Y3ScAs3S in Amm2 / DFT (PBEsol) / average volume per atom: 22.1 A^3/atom
Ge5SSe2Te2 in Cm / hybrid DFT (HSE06) / average electron effective mass: 0.24 m_0
scandium indium oxide Sc4In2O in I4/mmm / MACE-MPA-0 (machine-learned potential) / C44: 7.08 GPa / Poisson's ratio ν_H in the Hill approximation: 0.343 / longitudinal wave speed c_L in a polycrystal: 4.399 km s⁻¹ / transverse acoustic velocity v_T in polycrystalline form: 2.153 km s⁻¹ / elastic-constant Debye temperature T_D: 263.3 K
Pb4ZnS5 in I4 / MACE-MPA-0 (machine-learned potential) / formation enthalpy: -0.50 eV atom⁻¹